Ba₂HfO₆Zr in Fm3̄m, cubic, uniaxially strained by -1.5% along [110]; PET-OMAD-S+D3(BJ) (machine-learned potential); volume per atom: 14 Å^3/atom